Simulation summary

Task: estimate the ωB97X-D3(BJ) result for gaseous RhH2(CH3O)(CO)3.
Answer: permanent dipole moment 2.74 D

Q: What does LAK on r2SCAN geometries give for an O atom (neighbours Zn at 1.96 Å (which has 3 O), In at 2.12 Å (5 O), In at 2.25 Å (5 O), In at 2.26 Å (6 O); 2.36 Å from the defect) at an O vacancy holding one H (charge 0; as H on metal; the missing O was bonded to 1 In, 1 Ga and 2 Zn; nearest metals Zn at 1.9 Å, Ga at 1.9 Å, Zn at 2.4 Å, In at 2.4 Å and Ga at 2.6 Å) in amorphous indium gallium zinc oxide with an atomic ratio of In:Ga:Zn = 3:2:1 (remark: a learned potential made the glass; this form is never the stable one in HSE06)?
A: The atomic s spin population ρ_s in the PAW sphere is 0.004 electrons and the p component of the local spin magnetization in the PAW sphere is 0.053 electrons.

Q: What does HISS give for the Ba_Hf–Ta_Hf center in baddeleyite-type HfO2 (μ_tot(q = -2) = 1 μB, μ_tot(q = -3) = 2 μB) (remark: the spin is unsure; the pair isn't bound at some charges; the host also self-traps holes; such values missed their lab check)?
A: The PL FWHM (0 K, hole capture, initial charge -3) is 0.53 eV.

Q: What does PBEsol ΔSCF on r2SCAN+rVV10 geometries give for a Si atom (in Cl5Si2; bonded to 3 Cl and Si) of reacted Si2Cl6 (split into Cl5Si2 (on Al) and Cl (on Al)) on clean Al(111) surface (0.91 nm⁻² coverage) (remark: not checked against measurements; other products may be lower; a charge-transfer final state, so the main line may lie higher)?
A: The work-function-corrected Si 2p3/2 BE shift (adsorbate-free surface Φ added) relative to Si bonded to 3 Cl and Si in gas-phase Si2Cl6 is -2.71 eV.

Task: estimate the r2SCAN+rVV10 result for near-interface trivalent germanium (two Ge back bonds, one O back bond), GeO2 on Ge(001) (0.9 Å into the Ge from interface 1, total charge 0, reaction: Ge-H + NH3 → Ge-NH2 + H2) (remark: one path at one site in one model; the bonds that change differ from those named; an end point may not be fully relaxed; may include a change elsewhere in the stack; more than one step, with one saddle converged; not checked against measurements).
Answer: E(TS) w.r.t. isolated passivated site (q = 0) + gas-phase NH3 1.58 eV

Q: What does r2SCAN with a full core hole give for an O atom (neighbours Ga at 1.90 Å (which has 5 O), Ga at 1.98 Å (4 O), In at 2.11 Å (5 O), Zn at 2.20 Å (5 O); 2.47 Å from the defect) at an O vacancy (charge 0; the missing O was bonded to 2 In and 2 Ga; nearest metals Ga at 1.6 Å, In at 1.8 Å, In at 2.5 Å, Ga at 2.8 Å and Zn at 2.9 Å) in amorphous indium gallium zinc oxide with an atomic ratio of In:Ga:Zn = 2:3:1 (broadened by 1 eV, energy scale aligned to the experimental peak of ZnO) (remark: not checked against measurements; a learned potential made the glass)?
A: The absolute height of the 1st of 4 peaks in the oxygen K-edge absorption spectrum is 1.19 Mb, the O K-edge absorption cross section at the 2nd of 4 peaks is 0.78 Mb, the O K-edge XAS peak height (absolute cross section, 3rd of 4 peaks) is 0.80 Mb and the O K-edge absorption cross section at the 4th of 4 peaks is 0.32 Mb.

Task: estimate the r2SCAN on r2SCAN+rVV10 geometries result for a C atom (in a molecule with no bond to the surface; bonded to 2 H, C and Si) of intact adsorbed (3-aminopropyl)triethoxysilane on trimethylsilylated α-cristobalite SiO2(101) (2.4 OSiMe3/nm², 2.4 OH/nm²) (0.61 nm⁻² coverage) (remark: one of several forms of this termination).
Answer: C Bader charge (ground state) -0.72 e, QTAIM charge of C in the presence of the core hole, including the hole's charge -1.39 e and adsorbate Bader electron gain in the core-hole state (overstates charge transfer) 0.08

Task: estimate the one-shot HSE06 on r2SCAN+rVV10 orbitals and geometries result for the 6-cation-layer rutile (P42/mnm) TiO2(110) slab in vacuum (Al,F co-doped 2×1 cell, 1 Al on Ti and 1 F on O per 38 Å² cell, bare, dopants in the middle layers) (remark: not checked against measurements; one-shot gaps come out too wide in this compound; the k-mesh can miss a band edge).
Answer: electron affinity of the surface with the higher vacuum level 4.60 eV, electron affinity of the surface with the lower vacuum level 4.39 eV and calculated energy band gap (counting any surface states) 3.78 eV

Task: estimate the hybrid DFT (HSE06) result for N on O's site next to Zn on Sn's site in rutile SnO2 (P42/mnm) (charge +2, spin 1/2, about C1 symmetry, nucleus: Sn with 6 O at 2.03 to 2.30 Å, 3.34 Å from the atom with the most spin).
Answer: spin-up minus spin-down electron count in the atom's Voronoi cell 0.002 electrons, s contribution to the site's PAW-sphere spin magnetisation 0.001 electrons, integrated p spin density inside the atomic PAW sphere 0.001 electrons and d contribution to the site's PAW-sphere spin magnetisation 0.001 electrons

Task: estimate the PBEsol on HSE06 geometries result for the La_Hf–Ti_Hf center in HfZrO4 (No. 7) (polar orthorhombic phase, Hf and Zr in alternate (001) planes, charge 0, spin 1/2, about C1 symmetry, nucleus: La with 8 O at 2.21 to 3.00 Å, part of the defect, 4.7 Å from the atom with the most spin) (remark: hardly checked against measurements for such a metal; a lower, rearranged state exists; the isotropic part lacks core polarization).
Answer: isotropic part of the ¹³⁹La hyperfine tensor 18.3 MHz and ¹³⁹La dipolar hyperfine term A_dip (A∥ = A_iso + 2A_dip) 13.6 MHz

Task: estimate the r2SCAN+rVV10//rev-vdW-DF2 result for N-precovered Ru(0001) (3.9 N per nm²) with adsorbed Ru(CO)2 (surface cell area 1.02 nm²) (remark: the same calculation in rev-vdW-DF2 missed its lab check on clean surfaces; a ligand is bound by another atom than usual; the search may have missed a lower arrangement of the layer).
Answer: change in E_ads with respect to the pristine surface (positive = less strongly bound) 0.68 eV

Q: What does r2SCAN+rVV10//rev-vdW-DF2 give for Ni(PF3)4* → Ni(PF3)3* + PF3* on the (111) face of NiSi, Ni/Si-terminated, with 1.9 PF3 nm⁻² preadsorbed (surface cell area 1.54 nm²) (remark: the same calculation in rev-vdW-DF2 missed its lab check on clean surfaces' barriers; the clean surface was searched harder than the layer)?
A: The coverage-induced shift of the transition-state energy from its clean-surface value, both relative to the gas phase is -0.11 eV.

Q: What does DD-PBE0 on HSE06 geometries give for the C_Ge–N_Ge center in alpha-Ge (at the measured lattice, charge -2, spin 1/2, about C1 symmetry, nucleus: Ge with 4 Ge at 2.46 to 2.52 Å, 5.59 Å from the atom with the most spin) (remark: probably depends on the cell's size)?
A: The spin-up minus spin-down electron count in the atom's Voronoi cell is 0.025 electrons.

Q: What does HSE06 on r2SCAN+rVV10 geometries give for a parallel bilayer of GaS in AbbA BccB stacking (under a vertical pressure of 2 GPa, sites lettered from the bottom, anions in capitals) (remark: not checked against measurements)?
A: The calculated energy band gap is 2.68 eV.

Task: estimate the DFT (LDA) result for sodium- and boron-codoped wurtzite ZnO, with 25% and 25% of cation sites occupied, respectively (0 GPa, Zn24Na12B12O48 quasirandom supercell, single configuration) (remark: the same calculation in r2SCAN+rVV10 missed its lab check).
Answer: high-frequency dielectric constant perpendicular to the c axis 3.56 and electronic dielectric constant along [0001] 3.55

Q: What does hybrid DFT (HSE06) give for Mo interstitial within a freestanding 2H-WS2 monolayer (remark: the same atoms are lower as another defect; such sites, shapes and spins missed their lab check)?
A: The total spin moment, charge state +1 is 1 μ_B, the Mo–W bond length to the nearest neighbor (q = +1) is 2.19 Å, the atomic charge of Mo by Bader partitioning, total charge +1 is 0.93 e, the total spin moment, charge state 0 is 0.0 μ_B, the Mo–W bond length to the nearest neighbor (q = 0) is 2.20 Å and the atomic charge of Mo by Bader partitioning, total charge 0 is 0.95 e.

Task: estimate the DFT (r2SCAN) result for oxygen interstitial near the interface between orthorhombic Hf0.5Zr0.5O2(100) and amorphous SiO2 (1.6 Å into the orthorhombic Hf0.5Zr0.5O2 from interface 2, bonded to 2 Hf + 1 O + 1 Zr at charge +2, bonded to 1 Hf + 2 Zr at charge -2, Fermi level at the VBM of orthorhombic Hf0.5Zr0.5O2, against O2 molecules) (remark: one site in one model; its depth differs with its charge; not checked against measurements).
Answer: formation energy for a defect charge of +2 0.68 eV

Task: estimate the BEEF-vdW on rev-vdW-DF2 geometries result for an ordered monolayer of the phosphonic acid C6H7O3P (R-PO(OH)2 → RPO3H* + H*, R = phenyl, H* on a surface anion) on adsorbate-free α-Al2O3(1-102) (2-molecule cell, 4.11 molecules/nm²) (remark: not checked against measurements; protons moved, so the layer isn't quite the equation's product).
Answer: energy change per molecule on reaction of the gas with the uncoated surface (negative if energy is released) -3.72 eV

Q: What does ωB97M-V/C-PCM//B3LYP-D4 give for the oxidative attack of H2O2 on the In–As bond of the In(OH)2(H2O)–AsH2 cluster model of InAs in water (stepwise oxidation mechanism, 2 additional explicit waters, etchant concentration 1 mol/L) (remark: this method missed its lab check; the change with temperature is unreliable; probably too high, as this functional overestimates saddles with a long O-O bond; the metal has fewer neighbors than in many solids, so may react far more easily than its film; the metal may hold too few waters; ωB97M-V's barriers on metals are below measured ones)?
A: The log₁₀(k_TST/s⁻¹) per bond (80 °C, [etchant] = 1 M) is -5.1.

Q: What does HSE06 ΔSCF on r2SCAN+rVV10 geometries give for an N atom (in C8H24N4Zr; bonded to 2 C and Zr, and to Si of the surface; one of 2 alike) of reacted Zr(NMe2)4 (split into C4H12F2N2Zr (with F2 from the slab, with no bond to the surface) and 2 × C2H6N (on Si)) on F/Si(100)-(2×1) (1 ML, one F per dimer atom) (0.85 nm⁻² coverage) (remark: not checked against measurements; other products may be lower)?
A: The N 1s core-level shift relative to N bonded to 2 C and Zr in gas-phase Zr(NMe2)4 is 1.66 eV.

Q: What does PBEsol ΔSCF on HSE06 geometries give for an O atom (bonded to 3 Si at 1.72 to 1.83 Å; 4.4 Å from the defect's centre; 3.5 Å into the amorphous SiO2 from the interface at the C face (000-1) of 4H-SiC) at an O vacancy (charge +2; 4.3 Å into the amorphous SiO2 from the interface at the C face (000-1) of 4H-SiC) in a stack of nitrided SiO2 film on the polar 4H-SiC surfaces (remark: atoms' shifts narrowly missed their lab check; one small model of the interface; atoms move off their sites)?
A: The O 1s binding energy shift with respect to the same atom without the defect is 3.21 eV, the initial-state O 1s binding energy shift relative to the same atom in the defect-free structure is 3.61 eV and the screening part of the defect-induced O 1s core-level shift (same atom, with vs. without the defect) is -0.40 eV.

Task: estimate the r2SCAN+rVV10 with HSE06 band edges result for interstitial Al in BiSbTe3 (P2/m) (an ordered alloy, in the growth that favours it most, with chemical potentials relative to the elements of -1.02 eV for Al) (remark: an unsure finite-size correction; a lower state may be missing; not checked against measurements).
Answer: defect formation energy at the valence band maximum (q = +3) 0.23 eV, defect formation energy at the valence band maximum (q = +1) 0.88 eV and defect formation energy E^f for a mid-gap Fermi level 1.14 eV

Q: What does HSE06 ΔSCF on r2SCAN+rVV10 geometries give for a surface O atom (bonded to 3 Zn; 2.7 Å below the adsorbate-free surface's top heavy atom) beside intact adsorbed EtSH on fluorinated wurtzite-phase ZnO(10-10) carrying 11.9 F/nm² (0.75 nm⁻² coverage) (remark: its lab check passed, but had no case like this; the surface is metastable, as it has a lower form; a bond of the surface opens)?
A: The BE(O 1s) relative to E_vac of the surface prior to adsorption (single-line experimental calibration) is 536.58 eV and the O 1s core-level shift with respect to the substrate line is -0.66 eV.

Q: What does HISS + transition-state theory with a kT/h prefactor give for V_O near the interfaces of SiO2 on polar-terminated GaN (5.5 Å into the amorphous SiO2 from interface 2, the N face, (000-1), of GaN against SiO2, total charge 0, reaction: Si-Si + H2 → Si-H + H-Si) (remark: one path at one site in one model; may include a change elsewhere in the stack; not checked against measurements)?
A: The order of magnitude, log10(k/s⁻¹), of the forward rate with zero-point vibrational energy correction at 125 °C is -14.7, the order of magnitude, log10(k/s⁻¹), of the forward rate with zero-point vibrational energy correction at 400 °C is -3.2, the common logarithm of the zero-point-corrected back-reaction rate in s⁻¹ at 125 °C is -30.9 and the common logarithm of the zero-point-corrected back-reaction rate in s⁻¹ at 400 °C is -12.8.